First-principles data

When VPd2Pt9 (space group P4/mmm) is calculated with DFT-r2SCAN, the Fermi-level DOS including spin-orbit effects is 1.25 per eV per atom.
When Ca3Ag2Au (space group P4/mmm) is calculated with DFT-r2SCAN, the Fermi-level DOS including spin-orbit effects is 0.77 per eV per atom.
We ran DFT-r2SCAN on Ag2AuSn2 (space group P-1) and found that its Fermi-level DOS including spin-orbit effects is 0.32 per eV per atom.
We ran DFT-r2SCAN on YRhIrGa2 (space group I-4m2) and found that its Fermi-level DOS including spin-orbit effects is 0.41 per eV per atom.
When W2Mo5 (space group R-3m) is calculated with DFT-r2SCAN, the Fermi-level DOS including spin-orbit effects is 0.49 per eV per atom.
We ran r²SCAN+rVV10 on FeOTe (space group Pmma) and found that its Fermi-level DOS including spin-orbit effects is 0.56 per eV per atom.
We ran DFT-r2SCAN on Sr2PtSn6 (space group Amm2) and found that its Fermi-level DOS including spin-orbit effects is 0.38 per eV per atom.
We ran DFT-r2SCAN on LaMg2SnN (space group P4/mmm) and found that its Fermi-level DOS including spin-orbit effects is 0.06 per eV per atom.
When CaSn2Ge (space group P4/mmm) is calculated with DFT-r2SCAN, the Fermi-level DOS including spin-orbit effects is 0.29 per eV per atom.
When MgPdPtAg (space group Pmmm) is calculated with DFT-r2SCAN, the Fermi-level DOS including spin-orbit effects is 0.39 per eV per atom.
When Sc2TiSnC (space group P4/mmm) is calculated with DFT-r2SCAN, the Fermi-level DOS including spin-orbit effects is 0.50 per eV per atom.
We ran DFT-r2SCAN on PdPtAgSb (space group F-43m) and found that its Fermi-level DOS including spin-orbit effects is 0.36 per eV per atom.
When HfBi2 (space group Pnnm) is calculated with r²SCAN+rVV10, the Fermi-level DOS including spin-orbit effects is 0.26 per eV per atom.
We ran DFT-r2SCAN on Cr2Rh9Pt (space group P-1) and found that its Fermi-level DOS including spin-orbit effects is 1.02 per eV per atom and its cohesion energy calculated with SO coupling is 5.05 eV/atom.
We ran DFT-r2SCAN on ScAu2Ga (space group P63/mmc) and found that its Fermi-level DOS including spin-orbit effects is 0.52 per eV per atom.
We ran DFT-r2SCAN on LaPtZnGe2 (space group I-4m2) and found that its Fermi-level DOS including spin-orbit effects is 0.24 per eV per atom.